Computed values

Pb2O(SeO4) (C2/m)
functional: DFT (r2SCAN)
electron effective mass at 14° from the a axis: 0.36 m_e
effective mass of electrons along the crystallographic b axis: 0.50 m_e
conduction-band effective mass at 14° from the normal to the (001) plane: 3.4 m_e

double perovskite Gd2MgTiO6
functional: DFT (r2SCAN)
effective mass of electrons along the crystallographic b axis: 2.4 m_e
effective electron mass at 10° to the c direction: 6.3 m_e
effective mass of conduction electrons along a direction inclined 10° to the reciprocal lattice vector a*: 18 m_e

KZrVO5 (C2/c)
functional: DFT (r2SCAN)
electron m* at 13° relative to [101]: 0.89 m_e
effective mass of electrons along the crystallographic b axis: 1.3 m_e
electron m* at 10° relative to [10−1]: 2.5 m_e

BaCuSb (I4_1md)
functional: r2SCAN+rVV10
in-plane electron effective mass m*_ab: 0.16 m_e
electron effective mass along the c axis: 0.19 m_e

Ag2In2TeS3 (C2)
functional: r2SCAN+rVV10
effective mass of conduction electrons along a direction inclined 17° to the reciprocal lattice vector a*: 0.11 m_e
effective mass of electrons along the crystallographic b axis: 0.12 m_e
effective electron mass at 17° to the c direction: 0.14 m_e

C15H10BrClO3 (P-1)
functional: r2SCAN+rVV10
electron m* at 28° relative to [1−10]: 6.7 m_e
electron m* at 19° relative to [11−1]: 9.7 m_e
electron m* at 22° relative to [111]: 12 m_e

Na3TlY2O6 (C2/m)
functional: DFT (r2SCAN)
conduction-band effective mass at 3° from the normal to the (001) plane: 0.69 m_e
m_e* perpendicular to that axis: 0.50 m_e

K2VCl6 (Immm)
functional: r2SCAN+U+rVV10
m_e* along a: 1.1 m_e
effective mass of electrons along the crystallographic b axis: 2.3 m_e
electron effective mass along the c axis: 14 m_e

C26H20B2Cl2N4O4 (P-1)
functional: r2SCAN+rVV10
m_e* along a: 3.0 m_e

RbBBr3 (Pnnm)
functional: r2SCAN+rVV10
electron effective mass along the c axis: 0.40 m_e
effective mass of electrons along the crystallographic b axis: 0.60 m_e
m_e* along a: 0.81 m_e

RbAuThSe3 (Cmcm)
functional: r2SCAN+rVV10
m_e* along a: 0.33 m_e
effective mass of electrons along the crystallographic b axis: 0.38 m_e
electron effective mass along the c axis: 0.42 m_e

Li2InVF6 (P1)
functional: r2SCAN+U
electron m* at 15° relative to [01−1]: 21 m_e
electron m* at 6° relative to [110]: 42 m_e